Computed values

r²SCAN run on KBiMgIrO6 in R3, rhombohedral, (01-12) surface (remark: may be polar) finished: surface formation energy = 0.80 J/m²
r²SCAN+U+rVV10 run on FeReF7 in Pmmm, orthorhombic finished: net magnetic moment μ = 0.00 μB per atom